Simulation summary

orthorhombic Hf-Nb-Zn compound Hf6NbZn5 in Immm | r2SCAN | mean imaginary dielectric constant ε₂ due to interband transitions at wavelengths of 800 to 2500 nm 30
ZrNiAs in P63/mmc | r2SCAN | mean imaginary dielectric constant ε₂ due to interband transitions at wavelengths of 800 to 2500 nm 18
monoclinic Ti-Pd-Pt compound Ti2Pd4Pt in C2/m | r2SCAN | mean imaginary dielectric constant ε₂ due to interband transitions at wavelengths of 800 to 2500 nm 35
orthorhombic Zr-Ir-Zn compound Zr2Ir2Zn in Immm | r2SCAN | mean imaginary dielectric constant ε₂ due to interband transitions at wavelengths of 800 to 2500 nm 35
orthorhombic iron aluminum silicide Fe3Al2Si4 in Cmcm | r2SCAN | mean imaginary dielectric constant ε₂ due to interband transitions at wavelengths of 800 to 2500 nm 8.6
Zr2Rh4Pd2B in I4/mmm | r2SCAN | mean imaginary dielectric constant ε₂ due to interband transitions at wavelengths of 800 to 2500 nm 19
orthorhombic niobium vanadium silicide Nb4V2Si5 in Ibam | r2SCAN | mean imaginary dielectric constant ε₂ due to interband transitions at wavelengths of 800 to 2500 nm 41
PdSiP in C2/m | r2SCAN | mean imaginary dielectric constant ε₂ due to interband transitions at wavelengths of 800 to 2500 nm 9.0